PBEsol gives CdCr2Te4 (No. 227) a net spin moment of 0.9 μ_B/atom.
Experiment gives unstrained CoFe (CsCl type (B2), Pm-3m) a saturation moment per atom of 2.35 μB (atomically ordered). PBE gives CoFe (No. 187) ((0001) plane strained biaxially by -0.5%) a net spin moment of 2.1 μ_B/atom.
PBE predicts that La8Rh2Co3 (No. 221) has a net spin moment of 0.0 μ_B/atom.
revPBE predicts that CrN (chromium nitride) (No. 139) (uniaxial [110] strain of -2.4%) has a net spin moment of 0.0 μ_B/atom.
SCAN gives a 2D form of NiBr2 (nickel(II) bromide) a net spin moment of 0.7 μ_B/atom.
PBE gives Cu3ZnF8 (No. 65) a net spin moment of 0.2 μ_B/atom.
r²SCAN predicts that Mn2BiCl (No. 187) has a net spin moment of 0.0 μ_B/atom.
PBE predicts that Hf3CrMn2 (No. 227) has a net spin moment of 0.1 μ_B/atom.